Formula, Space group, System, Functional, Remark, Work function [eV]
C2 Ni1 Sc1 (100) surface, "P4/nmm, No. 129", slab thickness = 5.0 Å, r²SCAN, -, 3.8
Al3 Pd1 (100) surface, "Pnma, No. 62", slab thickness = 10.1 Å, r²SCAN+D3(BJ), "doubtful: the cells may differ in a second way, such as a distortion that only some of them made, so their differences needn't come from the stated change", 4.5
Mg5Pt2, C2/c, "(001) surface, 3.7 Å film", r²SCAN, -, 2.9
Al3 Cu1 Ni4 (110) surface, "P4/mmm, No. 123", slab thickness = 10.2 Å, GGA-PBEsol, -, 4.9
Hf1 P6 Y5 (010) surface, "C2/m, No. 12", slab thickness = 5.9 Å, r²SCAN, -, 3.3
Ge2Si2C, Imm2, "(100) surface, 5.4 Å film", r²SCAN, "doubtful: the cells may differ in a second way, such as a distortion that only some of them made, so their differences needn't come from the stated change", 4.8
ordered Sc₂In₀.₅Al₀.₅, -, "(11-20)-cut slab, thickness ≈ 7 Å, Cd substituted for the outermost Al", r²SCAN, -, 3.9
Hf2TiVN4, R-3m, "(11-20) surface, 6.2 Å film", r²SCAN, -, 3.2
Bi2 Rh2 Sr1 (100) surface, "P2₁/m, No. 11", slab thickness = 9.6 Å, GGA-PBEsol, -, 3.8
In2PAs, P-6m2, "(11-20) surface, 3.9 Å film", PBEsol+D3(BJ), -, 5.4
Ag5 Zr1 (110) surface, "P4/mmm, No. 123", slab thickness = 4.1 Å, GGA-PBEsol, -, 4.2
Ge2 Sn1 Te4 (110) surface, "C2/m, No. 12", slab thickness = 15.5 Å, r²SCAN, -, 4.9
Ge1 S3 Sc4 (100) surface, "I4/mmm, No. 139", slab thickness = 7.8 Å, GGA-PBEsol, -, 3.4
TiNb2Ru3, P4/mmm, "(101) surface, 11.6 Å film", HISS, -, 4.1
In6 Mg5 Sr1 (010) surface, "Cmmm, No. 65", slab thickness = 21.2 Å, r²SCAN, -, 3.8
Pt1 Sr2 Zn1 (010) surface, "Amm2, No. 38", slab thickness = 8.9 Å, HSE, -, 2.9
Al4 Mo1 (001) surface, "I4/m, No. 87", slab thickness = 10.5 Å, HISS, -, 4.4
LaFeSi2, R-3m, "(11-20) surface, 3.9 Å film", v2-sregTM, -, 3.7
N3 Sc1 Zr2 (10-10) surface, "P-3m1, No. 164", slab thickness = 11.1 Å, r²SCAN+SOC, -, 4.0
CoZnSn, Ama2, "(100) surface, 10.3 Å film", r²SCAN, -, 4.6
beta-Nb2C, P-31m, "(11-20) surface, 8.1 Å film", HSE, -, 3.2
Mg1 Ru2 Sn2 (100) surface, "P4/mbm, No. 127", slab thickness = 11.2 Å, r²SCAN+SOC, -, 4.4
Au1 Cu1 In1 Ti1 (110) surface, "F-43m, No. 216", slab thickness = 9.0 Å, vdW-DF2, -, 4.5
Sc1 Si1 Ti1 (001) surface, "P4/nmm, No. 129", slab thickness = 7.2 Å, GGA-PBEsol, -, 3.2